When RuCo₂Ag (P3m1) is calculated with DFT-LDA, the near-Fermi-level density of states (DOS, window half-width ≈ 0.2 eV) is 0.990 states/eV per atom, the Fermi velocity averaged over the Fermi surface is 3.063 10⁵ m/s, the near-EF spin polarization is -3.50 % and the largest local magnetic moment (spin contribution) is 1.630 μB.
When a vanadium atom occupying a Zr lattice site in a sheet of Hf₂ZrS₄Se₂ (substituted fraction x = 1/4) is calculated with r²SCAN, the total magnetization of the cell is 1 μB and the largest local magnetic moment (spin contribution) is 1.079 μB.
When the (100) surface of BaBi₅ (Immm) (5.1-Å-thick slab) is calculated with r²SCAN, the surface energy is 0.2 J/m^2.
We ran r²SCAN on the (110) surface of Ba₂CdAsBi (Cmc2₁) (18.3-Å-thick slab) and found that its ionisation energy is 2.6 eV.
We ran r²SCAN on the (100) surface of HfAgGe2 (P4/nmm) (7.7 Å film) and found that its vacuum work function is 4.6 eV.
We ran PET-OMat-S (machine-learned potential) on FePd2Se2 (Ibam) and found that its mean atomic volume is 16 Å3/atom.
When the (100) surface of Pd₄Au₅ (I4/mmm) (12.8-Å-thick slab) is calculated with HSE (remark: doubtful), the near-Fermi-level density of states (DOS, window half-width ≈ 0.2 eV) is 0.323 states/eV per atom.
We ran rev-vdW-DF2 on Ca2Pt3CuAl4 (P-4m2) and found that its near-Fermi-level density of states (DOS, window half-width ≈ 0.4 eV) is 0.503 states/eV per atom.
When an Au atom occupying a Pd lattice site (Au_Pd) in VPd₁₂ (Im3̄) (substituted fraction x = 1/24) is calculated with TASK, the near-Fermi-level density of states (DOS, window half-width ≈ 0.4 eV) is 1.120 states/eV per atom.
We ran GGA-PBEsol on a Li atom occupying a Mg lattice site (Li_Mg) in Ba₃MgO (Pm3̄m) (substituted fraction x = 1/8) and found that its near-Fermi-level density of states (DOS, window half-width ≈ 0.4 eV) is 0.947 states/eV per atom.
When a Cu atom occupying a Cd lattice site (Cu_Cd) (site 4 of 4) in Cd₆SeTe₅ (R3) (substituted fraction x = 1/12) is calculated with HSE, the calculated energy of the lowest unoccupied state relative to the highest occupied state is 0.000 eV.
When neutral interstitial H (Hᵢ) in rubidium bisulfide (Cmcm) (24-atom supercell, elemental reference states) is calculated with GGA-PBEsol, the energy of formation is 1.7 eV.
When Hf₂ZrNbN₄ (P6̄m2) is calculated with r²SCAN, the unit-cell edge length a is 3.103 Å and the cell parameter along the c axis is 11.00 Å.
We ran r²SCAN on neutral interstitial O (Oᵢ) in MgZn₆O₇ (Imm2) (28-atom supercell, elemental reference states) and found that its energy of formation is 1.7 eV.
We ran N12 on the (100) surface of RbTl₂F₇ (Cmmm) (10.3-Å-thick slab) and found that its calculated energy band gap is 2.5 eV.
When Au₄Ag₅ (I4/mmm) is calculated with EAM (force field), the single-crystal elastic constant C44 is 49.97 GPa, the Poisson's ratio (Voigt–Reuss–Hill average) is 0.377, the longitudinal wave velocity of the polycrystalline aggregate is 3.373 km s⁻¹, the transverse sound velocity vt of the polycrystalline aggregate is 1.499 km s⁻¹ and the Debye temperature derived from elastic moduli is 196.4 K.
We ran r²SCAN+SOC on ordered Mg₀.₄Zn₀.₆S₀.₂Se₀.₈ (Cm) and found that its conduction-band effective mass is 0.17 m₀.
We ran SevenNet-l3i5 (machine-learned potential) on Rb₆Zn₃PTe₅ (P1) (pair in the middle configuration) and found that its defect pairing energy (negative when pairing is favourable) is 0.075 eV.
When Al substituting for Ge in Ca2GeS4 (Ama2) (1 in 4) is calculated with revTPSS (remark: doubtful: it includes the strain energy of another functional's geometry), the ΔE_sub is -0.3 eV.
When HoIn₃ (Pm3̄m) is calculated with r²SCAN, the ΔEf is -0.6 eV atom⁻¹.
We ran GGA-PBEsol on Ta2VO6 (C2/m) and found that its B0 is 119 GPa.
We ran HSEsol on the (110) surface of Y2PtAg (P4/mmm) (7.4 Å film) (remark: doubtful: it includes the strain energy of another functional's geometry) and found that its surface energy is 1.1 J/m^2.
We ran GGA-PBEsol on a neutral Ir vacancy in CaFeIrP2 (I-4m2) (25-atom cell, from the pure elements) and found that its energy of formation is 1.0 eV.
We ran r²SCAN on a neutral missing Co atom (v_Co) in ZrCoZn₄ (Pmma) (cell size N_atoms = 24) and found that its average outward breathing displacement of the defect's nearest neighbours is -0.091 Å and its maximum displacement of a host atom from its unrelaxed position is 0.430 Å.